DFT results

At the DFT-r2SCAN level, Ba6CaNi2W3O18 in I4/m shows an atomic volume of 13.7 Å3/atom.

At the DFT-r2SCAN level, TiVSb4 in P4/mcc shows a magnetic moment of 0.00 μB per atom.

At the DFT-r2SCAN level, MgO in P6_3/mmc shows a calculated bandgap of 5.07 eV. Experimentally, MgO (cubic, Fm-3m) has a band gap of 7.5 eV.

At the DFT-r2SCAN level, MgIn2Al6As8Te in Cmc21 shows an atomic volume of 25.0 Å3/atom.

At the r2SCANh level, Y16MnGa15O48 in P-1 shows an atomic volume of 10.9 Å3/atom.

According to DD-r2SCANH with spin-orbit coupling, PbAl2O4 in Ama2 has a calculated bandgap of 6.27 eV.

At the DFT-HSE06 level, NaCuReCl6 in P2_1 shows a calculated smallest direct gap of 2.52 eV and a calculated band gap in the presence of spin-orbit coupling of 2.35 eV.

According to DFT-r2SCAN, the (110) surface of NiCoTe4 in P2/m (slab: large) has an Ead of F using r²SCAN of 0.16 eV.

According to DFT-r2SCAN, Cs2SnTe3 in C2/m has a magnetic moment of 0.00 μB per atom.

According to r2SCAN+rVV10, a (10-17)-oriented surface of Ca5TeSe4 in R-3m has a surface energy of 0.66 J m-2.

According to DFT-r2SCAN, La2PtGe in P2_1/m has a ρ of 8.44 g/cm3, a decomposition energy ΔEd (compound minus competing phases) of 35 meV/atom and a DOS at EF of 0.31 per eV per atom.

At the r2SCAN+rVV10 level, a (001)-oriented surface of LiLu2CuSe4 in Pm shows a surface energy of 0.42 J m-2.

According to DFT-PBEsol, BeGaAlO4 in Pnma has a G of 123 GPa and an elastic modulus (E) of 311 GPa.

According to DFT-r2SCAN, Na3LiMg(SO4)3 in Ia-3 has a ΔHf of -2.00 eV/atom.

At the DFT-r2SCAN level, Ti8C7 in P4332 shows a surface energy weighted by Wulff facet area fractions of 1.96 J m-2, a fraction of the Wulff shape covered by the predominant {hkl} family of 100 %, a particle flatness (Wulff model) of 1, an elongation of the equilibrium crystal shape of 1 and a nanoparticle formation energy (size 5 nm) of -0.795 eV/atom.

At the the study of adsorption in HSE06 (starting from r2SCAN's structures) level, a (110)-oriented surface of LiCuZnSiS4 in I-4 (slab: large) shows a CO adsorption energy (HSE06) of -0.59 eV.